DFT results

crystal	case	theory	remark	zinc-67 quadrupolar coupling C_Q [MHz]
InGaZnO4 (amorphous)	Zn atom (bonded to 3 O at 1.89 to 1.93 Å), defect-free quenched configuration #1	LAK on r2SCAN geometries	such values missed their lab check; a learned potential made the glass	51.3